formula & system & theory & r$_{max}$(C–Si), adsorbate-internal bonds [Å] & Cu–O bond length in the adsorbate [Å] & r$_{max}$(O–C), adsorbate-internal bonds [Å] & r$_{max}$(C–F), adsorbate-internal bonds [Å] \\
\hline
Cu(CF3C(O)CC(CF3)O)(vtms) adsorbed on Al/Cu-terminated η2-CuAl(001) (axes b < c < a) & vtms: vinyltrimethylsilane, SiC5H12 & rev-vdW-DF2 & 1.91 & 2.10 & 1.31 & 1.36 \\